Calculated properties

## cubic LiScPtSn in F-43m, +2% biaxial strain in the (001) plane
DFT-LDA results
energy relative to the unstrained cell: 6.229 meV/atom
mean in-plane stress, positive in tension: 3.087 GPa

## rhombohedral Nb2AlC in R-3m, +3% biaxial strain in the (0001) plane
PET-MAD-S 1.6 (machine-learned potential) results
energy relative to the unstrained cell: 21.08 meV/atom
mean in-plane stress, positive in tension: 7.699 GPa